DFT results

Formula, Symmetry, System, Theory, Remark, Result
"surface CH₃CCCCH₂ splitting into CH₃CC and CH₂C, all adsorbed, on Al/Rh-terminated RhAl(110) precovered with 4.9 AlCl per nm²", -, lateral cell area: 1.01 nm², harmonic transition-state theory on rev-vdW-DF2, this method missed its lab check on clean surfaces' barriers; an adsorbed state may be short-lived, "200 °C forward rate constant, log10(k/s⁻¹) 1.5; 300 °C forward rate constant, log10(k/s⁻¹) 3.8; 400 °C forward rate constant, log10(k/s⁻¹) 5.4"
isolated Os atom on a single MoTe₂ layer, -, -, r2SCAN+rVV10, "this method missed its lab check on barriers; the adatom is metastable, as it's lower once it enters or rearranges the surface", "surface migration energy by the hopping mechanism, easiest direction 1.444 eV"
cubic InP, F4̄3m, "Re incorporated on the In sublattice, total spin moment of 2 μB in the +2 charge state and 1 μB in the +1 charge state", DD-r2SCAN, such values missed their lab check, "relaxation energy in charge state +2, from the equilibrium geometry of charge state +1 0.10 eV; electron–phonon coupling strength (Huang–Rhys factor) in charge state +2, from the geometry of charge state +1 5.1; effective phonon energy at charge +2, +2/+1 configuration coordinate 17 meV; relaxation energy in charge state +1, from the equilibrium geometry of charge state +2 0.11 eV; electron–phonon coupling strength (Huang–Rhys factor) in charge state +1, from the geometry of charge state +2 5.1; effective phonon energy at charge +1, +2/+1 configuration coordinate 18 meV"
non-crystalline In–Ga–Zn oxide with [In]:[Ga]:[Zn] = 10:1:1, -, "O atom (bonded to 1 In, 1 Ga and 1 Zn; to 2 In, 1 Ga and 1 Zn without the defect; 2.86 Å from the defect) at interstitial H (charge -1; as a hydroxyl; nearest metals Ga at 2.7 Å, Zn at 2.7 Å, In at 2.8 Å, In at 3.0 Å and In at 3.2 Å)", LAK on r2SCAN geometries, "such values missed their lab check; a learned potential made the glass; it may ionize in a larger cell; metals trap two of the electrons, and in HSE06 such forms are almost never as stable as charge +1; includes a lasting rearrangement of the glass", C_Q(¹⁷O) 4.33 MHz
wurtzite AlN, P6₃mc, "Zr incorporated on the Al sublattice, charge -1, spin 1, about C3v symmetry, nucleus: Al with 4 N at 1.86 to 1.93 Å, 2.84 Å from the atom with the most spin, mean of 3 alike", r2SCAN on HSE06 geometries, the isotropic part lacks core polarization, isotropic hyperfine parameter a for ²⁷Al 1.94 MHz; ²⁷Al anisotropic hyperfine constant b (A∥ = a + 2b) 0.73 MHz
the gas-phase silylation Sc(N(CH3)2)3 + SiH4 → Sc(N(CH3)2)2(SiH3) + HN(CH3)2, -, -, PBE0-D3(BJ)//ωB97X-D3(BJ), not checked against measurements, Δ_rH(298 K) 79.7 kJ mol⁻¹
first TS in the Sn-O bond-breaking reaction of H₂PO₄⁻(aq) with the SnO₂ model cluster Sn(OH)₃-OSn(OH)₃, -, "3 further explicit waters, etchant at 1 mol/L, a path on which the metal first binds the new group; at this point: Sn-O forms", B3LYP-D4/C-PCM, -, imaginary frequency magnitude 45 cm^-1
"zinc-blende ZnS(110), with one H2S for each top Zn, a third of them split into SH and H", -, "etch step *Zn + *SH + HCl(g) + H2O(g) → *Zn-Cl + H2O(g) + H2S(g) (HCl turning SH into H2S, with H2O as the proton's relay), 1.22 nm² cell", transition-state theory on rev-vdW-DF2//r2SCAN+rVV10, not checked against measurements; the reference surface relaxed to a lower form, log10 of the first-order rate constant in s⁻¹ for reaction of the adsorbed reactant at 25 °C 3.6; log10 of the first-order rate constant in s⁻¹ for reaction of the adsorbed reactant at 250 °C 8.1; log10 of the first-order rate constant in s⁻¹ for reaction of the adsorbed reactant at 600 °C 10.5
initially adsorbate-free Al(110) slab with Br added at an areal density of 17.8 nm⁻², -, "recoil ejection of Br from the surface, kick along the outward normal to the Br atom, which has 1 Br-Al bond to the surface and is outermost, 0.90 nm² cell at 0 K, one trajectory after a recoil of 5.424 eV, the departing fragment being the kicked atoms with any ligands that hung on them, less any that have broken away", r2SCAN molecular dynamics, -, rise of the leaving fragment at t = 15.4 fs 0.54 Å; rise of the leaving fragment at t = 32.02 fs 1.08 Å; rise of the leaving fragment at t = 47.72 fs 1.52 Å; rise of the leaving fragment at t = 69.84 fs 2.03 Å; rise of the leaving fragment at t = 99.27 fs 2.52 Å; rise of the leaving fragment at t = 141.59 fs 3.04 Å
the reaction H2* + Cl* → HCl* + H* on Si-terminated C54-TiSi2(111) precovered with 10.3 Cl per nm², -, 1.36 nm² cell, rev-vdW-DF2, "this method missed its lab check on clean surfaces' barriers; the surface itself rearranges; the layer rearranges into a lower form than its reference; an adsorbed state may be short-lived; the layer has a lower arrangement that the search missed; the barrier may be far too high, as the path may not begin at the reactant's lowest pose; may include a further rebuilding of the surface; a lower path, on which other bonds change too, may exist", "E_TS − E_IS, with the reactants adsorbed separately as the initial state 1.51 eV; reverse activation energy relative to the separately adsorbed products 1.27 eV"
the reaction CHCHCH* + O* → CHCHC* + OH* on Rh(100), -, -, rev-vdW-DF2, -, "transition-state C–H bond length for the bond being broken 1.37 Å; H-O separation at the saddle point for the nascent bond 1.23 Å; imaginary frequency of the transition state (magnitude, rigid slab) 1432 cm^-1; net adsorbate charge at the transition state from Bader analysis -0.95 e; zero-point energy contribution to the forward activation barrier -0.12 eV"
Ga₂O₃, C2/m, "brittle cleavage parallel to the (111) crystallographic plane, β-Ga₂O₃ prototype, setting b < c < a, β = 104°, O/O terminations, atomic plane spacing of 1.16 Å at the cut", r²SCAN, on a k-mesh that may miss the band edges, "calculated electronic band gap (cleaved without relaxation, surfaces far apart) 1.02 eV"